AgHgI₂(011) surface [P1̄]
functional: r2SCAN+rVV10
surface energy σ: 0.2 J/m2

Zr26Ni27Sn27 [F-43m]
functional: DFT-r2SCAN
remark: the magnetic order is undecided
magnetic moment: 0.0 μ_B/atom

Sr₃Bi₈ZnO₂₄ [P3̄1m]
functional: r2SCAN+rVV10
atomic volume: 15 Å³ per atom

HgV2O6 [P-1], scheme: MBD-FI, parts: layers
functional: HSE06+MBD-FI (on r2SCAN+rVV10's structures)
exfoliation energy at the HSE06+MBD-FI level: 31.2 meV Å⁻²

Ba2SrMgSi2O8 [P-3m1], (01-11) surface
functional: DFT-r2SCAN
surface energy σ: 0.8 J/m2

Ba₂₃HgSb₈(BO₃)₈ [P3m1]
functional: HSEsol
magnetic moment: 0.0 μ_B/atom

strontium fluoroberyllate (SrBeF₄) [P2₁/c]
functional: DFT-HSE06
calculated electronic band gap: 10.1 eV

Cu7NiO8 [P4/mmm]
functional: r2SCAN+U
magnetic moment: 0.0 μ_B/atom

LuHfTaO₆(001) surface [P2₁/c]
functional: HSE06, as a correction to r2SCAN
EA (HSE06): 2.28 eV
ionization energy I from DFT-HSE06: 8.37 eV

IrGe₄(112̄0) surface [P3₁21], slab: large
functional: DFT-r2SCAN
r²SCAN adsorption energy of OOH: 3.09 eV

AgPN₂(112) surface [I4̄2d]
functional: DFT-r2SCAN
surface energy σ: 1.7 J/m2

Ba6CaNi2W3O18 [I4/m]
functional: DFT-r2SCAN
density: 7.35 g/cm³
decomposition energy ΔEd (compound minus competing phases): 12 meV per atom
E_coh: 6.05 eV per atom